Computed values

SevenNet-l3i5 (machine-learned potential) run on cubic CsK2Sb, As_Sb, substitution level 1/8 finished: substitutional energy = 0.50 eV
HSE06 hybrid DFT run on CaSO4 (P6422), neutral S vacancy, 54-atom cell finished: maximum host-atom displacement Δr_max = 1.147 angstrom
GGA-PBEsol run on AlBiHfPt2Zr (I-4) finished: formation energy from the elements = -0.89 eV per atom
DFT-LDA run on Mo2SSe3 (Pmc21), sheet, 2-layer-thick film (remark: doubtful) finished: ionization potential = 5.80 eV
HSE12 run on LaYPd2 (P4/mmm) finished: D(E) averaged from about 0.4 eV below to about 0.4 eV above EF = 0.581 states/eV per atom
DFT-LDA run on As3Ga2In2Sb (Pmm2), Hg_Ga (next to 4 As), substitution level 1/8 finished: substitutional energy = 0.89 eV
r2SCAN+rVV10 run on 2H-S2Sn (P-3m1), Li_Sn, x_Li = 16.7% finished: lattice parameter along the a axis = 3.678 angstrom, lattice parameter c = 5.674 angstrom, average distance from the dopant site to its 6 nearest neighbors = 2.531 angstrom, atomic volume change ΔΩ/Ω0 = -3.998 %
GGA-PBEsol run on Ag5Cu (P-3m1) finished: D(E) averaged from about 0.2 eV below to about 0.2 eV above EF = 0.271 states/eV per atom
r2SCAN meta-GGA run on Au7Ca (Fm-3m), Ca_Au^{0} (next to 12 Au), 32-atom host supercell, Ca-rich regime (remark: doubtful) finished: formation enthalpy = -2.66 eV
HISS run on NiO4W (P2/c), P_O (next to 1 Ni and 2 W), substitution level 1/16 (remark: not the ground state; doubtful) finished: calculated largest gap near EF = 1.916 eV; vs measured: undoped NiO4W (wolframite, P2/c): band gap = 2.97 eV
MACE-MPA-0 (machine-learned potential) run on A15 Nb3Sn, Cu_Nb, substitution level 1/24 finished: substitutional energy = 1.14 eV
BEEF-vdW run on NiAs-type MgSe finished: volume per atom = 21.2 Å^3/atom